Computed values

crystal & symmetry & case & theory & remark & result \\
\hline
manganese titanium oxide MnTi$_{2}$O$_{4}$ & I4$_{1}$/amd & neutral $\mathrm{H_{i}}$ defect, 28 atoms per supercell, pure elements as reference & PBEsol & - & formation energy 0.9 eV \\
tantalum niobium carbide Ta$_{2}$Nb$_{4}$C$_{3}$ & Cm & neutral $\mathrm{V_{Nb}}$ defect (site 1 of 4), 27 atoms/cell & r2SCAN & - & DOS near E$_{F}$ (about ±0.4 eV) 0.441 states/eV per atom \\
Sr2P & R-3m & (11-20) surface, 11.1 Å film & vdW-DF3-opt1 & doubtful: it includes the strain energy of another functional's geometry & surface formation energy 0.6 J m-2 \\
In$_{2}$Al$_{3}$BAs$_{6}$ & Cm & $\mathrm{Ga_{In}}$ defect (site 2 of 2), on 1 of 6 sublattice sites & HISS & - & theoretical max. energy gap near E$_{F}$ 1.443 eV; theoretical HOMO-LUMO gap 1.443 eV \\
Rb2PdF2Cl2 & Pmm2 & neutral F vacancy, 28-atom cell, from the pure elements & SevenNet-0 (machine-learned potential) & - & formation energy 2.8 eV \\
GdRu2Si2 & I4/mmm & Ga substituting for Si, 25% Ga & PBEsol & - & DOS near E$_{F}$ (about ±0.4 eV) 0.573 states/eV per atom; spin polarization near the Fermi level -4.91 %; net spin magnetisation per cell 14.39 Bohr magnetons; largest local spin magnetic moment μ$_{spin}$ 7.044 Bohr magnetons \\
Sb$_{2}$STe$_{2}$ & P2/m & freestanding sheet, 1 monolayer & PET-OMAD-S+D3(BJ) (machine-learned potential) & - & energy of cleavage 0.7 J m-2 \\
BaVS$_{3}$ (barium vanadium trisulfide) & C222$_{1}$ & (110) facet, 22.9 Å thick layer & HSE06 & - & theoretical energy band gap 1.4 eV \\
zirconium copper aluminum silicide Zr$_{3}$CuAl$_{3}$Si$_{2}$ & P31m & $\mathrm{Zn_{Al}}$ defect, on 1 of 9 sublattice sites & N12 & doubtful: it includes the strain energy of another functional's geometry & substitutional energy 0.3 eV \\
SnGeSeTe & R3m & (11$\bar{2}$0) facet, 4.2 Å thick layer & r2SCAN & - & surface formation energy 0.2 J m-2 \\
Bi$_{2}$Sb$_{2}$Ga$_{2}$Te$_{9}$ & C2/m & freestanding sheet, 1 monolayer & SG4 & doubtful: it includes the strain energy of another functional's geometry & formation enthalpy -0.1 eV/atom \\
calcium tin fluoride CaSnF$_{6}$ & Fm$\bar{3}$m & (001) facet, 8.4 Å thick layer & r2SCAN & - & surface formation energy 0.3 J m-2 \\